Calculated properties

amorphous indium-zinc oxide (1:1 In:Zn), Zn atom (bonded to 4 O at 1.92 to 2.02 Å), pristine structure from quench run 3 by r2SCAN (remark: such values missed their lab check; a learned potential made the glass) => QCC C_Q for Zn-67 22.4 MHz, electric field gradient asymmetry parameter 0.66
amorphous phase of In-Ga-Zn-O with 5:1:6 cation stoichiometry, Zn atom (bonded to 4 O at 1.93 to 2.00 Å), pristine structure from quench run 3 by r2SCAN (remark: such values missed their lab check; a learned potential made the glass) => QCC C_Q for Zn-67 22.3 MHz, electric field gradient asymmetry parameter 0.43
a-InGaZnO₄ cooled at a rate of 3 × 10¹² K/s, Zn atom (bonded to 4 O at 1.91 to 2.04 Å), pristine structure from quench run 2 by HSE06 on r2SCAN geometries (remark: such values missed their lab check; a learned potential made the glass) => QCC C_Q for Zn-67 19.0 MHz
amorphous phase of In-Ga-Zn-O with 2:1:2 cation stoichiometry, Zn atom (with a share of the trapped electrons; neighbours O at 1.92, 1.97 and 2.08 Å; nearest metal Zn at 2.41 Å; 2.92 Å from the defect) at an O vacancy holding one H (charge -1; as H on metal; the missing O was bonded to 2 In and 2 Zn; nearest metals In at 2.2 Å, In at 2.2 Å, Zn at 2.5 Å, Zn at 2.9 Å and Zn at 3.0 Å) by LAK on r2SCAN geometries (remark: such values missed their lab check; a learned potential made the glass; it may ionize in a larger cell; metals trap two of the electrons, and in HSE06 such forms are almost never as stable as charge +1; includes a lasting rearrangement of the glass) => QCC C_Q for Zn-67 -23.6 MHz, electric field gradient asymmetry parameter 0.40
amorphous indium-zinc oxide (1:3 In:Zn), Zn atom (bonded to 4 O at 1.94 to 2.02 Å) (the highest in coupling of 3 such), pristine structure from quench run 4 by r2SCAN (remark: such values missed their lab check; a learned potential made the glass) => QCC C_Q for Zn-67 22.1 MHz, electric field gradient asymmetry parameter 0.68
amorphous phase of In-Ga-Zn-O with 1:2:1 cation stoichiometry, Zn atom (bonded to 4 O; 3.93 Å from the defect) at interstitial H (charge -1; as a hydroxyl; nearest metals Ga at 2.5 Å, Ga at 2.6 Å, Ga at 2.6 Å, Ga at 2.6 Å and In at 2.6 Å) by HSE06 on r2SCAN geometries (remark: such values missed their lab check; a learned potential made the glass; metals trap two of the electrons, and in HSE06 such forms are almost never as stable as charge +1) => QCC C_Q for Zn-67 -23.0 MHz
amorphous phase of In-Ga-Zn-O with 1:3:6 cation stoichiometry, Zn atom (bonded to 5 O at 1.96 to 2.16 Å), pristine structure from quench run 2 by HSE06 on r2SCAN geometries (remark: such values missed their lab check; a learned potential made the glass; the sign means little, as η is near 1) => QCC C_Q for Zn-67 3.6 MHz
amorphous gallium-zinc oxide (2:1 Ga:Zn), Zn atom (bonded to 5 O at 1.93 to 2.15 Å), pristine structure from quench run 2 by r2SCAN (remark: such values missed their lab check; a learned potential made the glass) => QCC C_Q for Zn-67 26.1 MHz, electric field gradient asymmetry parameter 0.32
amorphous In-Ga-Zn oxide (In:Ga:Zn = 3:1:2), Zn atom (bonded to 4 O; 3.01 Å from the defect) at an O vacancy holding one H (charge -1; as H on metal; the missing O was bonded to 3 In and 1 Zn; nearest metals Zn at 1.7 Å, In at 2.1 Å, In at 2.4 Å, In at 2.5 Å and In at 3.5 Å) by r2SCAN (remark: such values missed their lab check; a learned potential made the glass; it may ionize in a larger cell; metals trap two of the electrons, and in HSE06 such forms are almost never as stable as charge +1) => QCC C_Q for Zn-67 -17.4 MHz, electric field gradient asymmetry parameter 0.78
amorphous gallium-zinc oxide (1:5 Ga:Zn), Zn atom (bonded to 3 O at 1.84 to 1.92 Å), pristine structure from quench run 2 by r2SCAN with semicore states (remark: such values missed their lab check; a learned potential made the glass) => QCC C_Q for Zn-67 53.8 MHz
amorphous In-Ga-Zn oxide (In:Ga:Zn = 2:1:1), Zn atom (bonded to 4 O; 2.69 Å from the defect) at interstitial H (charge -1; as H on metal; nearest metals Ga at 1.8 Å, In at 2.1 Å, Zn at 2.6 Å, Zn at 2.7 Å and In at 3.0 Å) by HSE06 on r2SCAN geometries (remark: such values missed their lab check; a learned potential made the glass; usually not the lowest form at this charge) => QCC C_Q for Zn-67 -21.5 MHz
amorphous In-Ga-Zn oxide (In:Ga:Zn = 1:1:2), Zn atom (bonded to 3 O at 1.88 to 1.93 Å), defect-free, quenched sample 5 by HSE06 on r2SCAN geometries (remark: such values missed their lab check; a learned potential made the glass) => QCC C_Q for Zn-67 54.1 MHz
amorphous phase of In-Ga-Zn-O with 5:1:3 cation stoichiometry, Zn atom (bonded to 4 O; 3.87 Å from the defect) at an O vacancy holding one H (charge +1; as H on metal; the missing O was bonded to 2 In and 1 Zn; nearest metals In at 2.1 Å, In at 2.1 Å, Zn at 2.2 Å, In at 3.2 Å and Zn at 3.2 Å) by r2SCAN (remark: such values missed their lab check; a learned potential made the glass) => QCC C_Q for Zn-67 -30.6 MHz, electric field gradient asymmetry parameter 0.54
amorphous indium-zinc oxide (1:2 In:Zn), Zn atom (bonded to 4 O at 1.94 to 2.13 Å), pristine structure from quench run 1 by LAK on r2SCAN geometries (remark: such values missed their lab check; a learned potential made the glass) => QCC C_Q for Zn-67 23.5 MHz
amorphous phase of In-Ga-Zn-O with 2:1:3 cation stoichiometry, Zn atom (bonded to 4 O at 1.94 to 2.21 Å), pristine structure from quench run 1 by r2SCAN with semicore states (remark: such values missed their lab check; a learned potential made the glass) => QCC C_Q for Zn-67 29.0 MHz
amorphous In-Ga-Zn oxide (In:Ga:Zn = 1:1:4), Zn atom (bonded to 4 O at 1.94 to 2.03 Å), defect-free, quenched sample 3 by r2SCAN with semicore states (remark: such values missed their lab check; a learned potential made the glass) => QCC C_Q for Zn-67 -16.0 MHz